Calculated properties

r²SCAN gives ZnPd4Zr5 (space group P4/mmm) a mean Bader basin volume (Zr) of 15.1 Å³, a mean Bader basin volume (Pd) of 22.5 Å³ and a mean Bader basin volume (Zn) of 19.4 Å³.
r²SCAN predicts that CdAgAsO4 (space group Fdd2) has an electrons per atom (filled shells, Ag 4d) of 9.9, a band centre from the valence band top (filled shells, Ag 4d) of -1.58 eV, an electrons per atom (filled shells, Cd 4d) of 9.9, a band centre from the valence band top (filled shells, Cd 4d) of -7.17 eV, an electrons per atom (filled shells, As 4s) of 0.5 and a band centre from the valence band top (filled shells, As 4s) of -9.41 eV.
r²SCAN predicts that CaAg2Zn4 (space group I4/mmm) has a volume of 17.4 Å³/atom.
r²SCAN+rVV10 gives AgTeSe (space group P1) an electrons per atom (filled shells, Se 4p) of 4.6 and a band centre from the valence band top (filled shells, Se 4p) of -2.80 eV.